Simulation summary

compound  symmetry  system  method  result  lab value
zinc-blende GeC  -  -  HSE  volume 11.9 Å³ per atom  -
Ti3Ta  Fm-3m  -  r2SCAN+rVV10  plasma frequency along a 4.92 eV; plasma frequency along b 4.92 eV; plasma frequency along c 4.92 eV; highest plasma frequency of any direction 4.92 eV  -
Bi4Sc2In6Ga4O21  Cm  (010) surface  r²SCAN  work function 3.84 eV  -
chalcopyrite BeCN2  -  -  HSEsol  net moment 0.00 μB per atom  -
Cu2PdO3  Cccm  -  r2SCAN+U  energy of formation -0.79 eV per atom  -
La2MgS3  P-3m1  -  r2SCAN+rVV10  energy of formation -2.12 eV per atom  -
Au3Hg(111) surface  Pm-3m  -  r²SCAN  work function 4.91 eV  -
MgBe3Te4  Pmc2_1  -  r2SCAN+rVV10  net moment 0.00 μB per atom  -
chalcopyrite MgSnP2(001) surface  -  -  r2SCAN+rVV10  surface energy 0.98 J/m²  -
Al2S3  I41/amd  -  r²SCAN  energy of formation -1.25 eV per atom  Al2S3 (P61): formation enthalpy -724 kJ/mol (single crystal, 298 K)
LiY2Mg2AlB12  Pmm2  (013) surface  r²SCAN  surface energy 1.92 J/m²  -
CaScGaO4  Pnma  -  HSE  energy of formation -2.90 eV per atom  -
KFePt2O6  P-31m  temperature: 300  Boltzmann equation in r2SCAN+U  mean width of the phonons, as a share of their frequency, in r2SCAN+U at 300 K 2.1 %; share of the lattice thermal conductivity that is tunnelling between modes at 300 K by the Boltzmann equation in r2SCAN+U 3.91 %  -
Zn3Ta2N3(01-12) surface  R-3m  -  r²SCAN  surface energy 1.33 J/m²  -
MoTe2  P21/m  -  vdW-DF3-opt2  net moment 0.00 μB per atom  -
ordered Mg0.5Zn0.5F2  I-4m2  -  r²SCAN  shear modulus 27 GPa; Young's modulus 73 GPa  -